Within r²SCAN, cubic CaLu<sub>2</sub>O<sub>4</sub> in Fd-3m, no. 227 is found to have an average on-site harmonic force constant for calcium of 144 N/m, an average on-site harmonic force constant for lutetium of 254 N/m and an average on-site harmonic force constant for oxygen of 165 N/m.
Within HSE06 with spin–orbit coupling, tetragonal ZnIn<sub>2</sub>SnAs<sub>4</sub> in I-42m, no. 121 is found to have an intrinsic σ/τ at 300 K of 5.9e-05 ×10¹⁸ per Ω m s, an intrinsic σ/τ at 600 K of 0.022 ×10¹⁸ per Ω m s and an intrinsic σ/τ at 900 K of 0.19 ×10¹⁸ per Ω m s.
Within r²SCAN, rhombohedral Ca<sub>3</sub>RuO<sub>6</sub> in R-3, no. 148 is found to have a Ca root mean square displacement (1D RMSD) at 0 K of 0.047 Å, a Ru root mean square displacement (1D RMSD) at 0 K of 0.032 Å and an O root mean square displacement (1D RMSD) at 0 K of 0.058 Å.
LaRu2As2 in I4/mmm was studied in r²SCAN, where its La root mean square displacement (1D RMSD) at 298 K equals 0.091 Å, its Ru root mean square displacement (1D RMSD) at 298 K equals 0.105 Å and its As root mean square displacement (1D RMSD) at 298 K equals 0.098 Å.
Within r²SCAN with spin–orbit coupling, CrP2 in C2/m (remark: The undoped crystal's own electrons and holes change the coefficient by 10 μV/K or more up to 10²¹ per cm³ at 300 K, up to 10²¹ at 600 K and up to 10²¹ at 900 K, and the second set's often at heavier doping and lower temperature too. Those values hang on the overlap, and on giving electrons and holes the same relaxation time. r2SCAN can close a real gap. HSE06 gives these bands no gap) is found to have a thermopower S (undoped, best-conducting direction, 300 K) of 14 μV K⁻¹, a thermopower S (undoped, best-conducting direction, 600 K) of 24 μV K⁻¹, a thermopower S (undoped, best-conducting direction, 900 K) of 25 μV K⁻¹, a thermopower S at 300 K (undoped, direction of second-highest electrical conductivity) of -4 μV K⁻¹, a thermopower S at 600 K (undoped, direction of second-highest electrical conductivity) of -9 μV K⁻¹ and a thermopower S at 900 K (undoped, direction of second-highest electrical conductivity) of -13 μV K⁻¹.
Within r²SCAN, tetragonal Ta<sub>4</sub>NiP in P4/mcc, no. 124 is found to have a Ta phonon band center of 131 cm⁻¹, a Ni phonon band center of 250 cm⁻¹ and a P phonon band center of 329 cm⁻¹.
Within r²SCAN with spin–orbit coupling, holes in Ba2YTaO6 in Fm-3m is found to have a Seebeck coefficient (1e+18 cm⁻³ doping, 900 K) of 856 μV K⁻¹, a Seebeck coefficient (1e+19 cm⁻³ doping, 900 K) of 658 μV K⁻¹, a Seebeck coefficient (1e+20 cm⁻³ doping, 900 K) of 459 μV K⁻¹ and a Seebeck coefficient (1e+21 cm⁻³ doping, 900 K) of 261 μV K⁻¹.
orthorhombic KFeCl<sub>3</sub> in Pnma, no. 62 was studied in r²SCAN+U and HSE06, where its optical permittivity ε<sub>opt</sub> equals 2.93, its ionic contribution to the dielectric constant equals 3.86, its refraction index equals 1.71, its double refraction equals 0.043, its sub-gap reflectivity R equals 0.069 and its electronic polarizability equals 11.2 Å³ per formula unit.
Within r²SCAN+rVV10, monoclinic Sr<sub>4</sub>AsPBr<sub>2</sub> in P2/m, no. 10 (absolute temperature 600 K) is found to have a median free path of the heat carriers of 6.9 nm, a median velocity of the phonons responsible for heat conduction of 1.8 km/s and a median lifetime of the phonons responsible for heat conduction of 3.3 ps.
Within r²SCAN, BiB2O4F in P32 is found to have a highest polar LO phonon frequency of 1164 cm⁻¹.
rhombohedral ZnAlSbTe in R3m, no. 160 (absolute temperature 300 K) was studied in r²SCAN+rVV10, where its size of cubic forces relative to harmonic forces in per cent for classical thermal motion equals 19, its four-phonon share of heat-carrying phonon scattering in per cent equals 16 and its coherences' conductivity κ<sub>C</sub> as a percentage of total lattice thermal conductivity equals 0.00.
trigonal HgCdSe<sub>2</sub> in P3m1, no. 156 was studied in HSE06, where its optical permittivity ε<sub>opt</sub> equals 7.92, its refraction index equals 2.81, its double refraction equals 0.054, its sub-gap reflectivity R equals 0.226 and its electronic polarizability equals 19.1 Å³ per formula unit.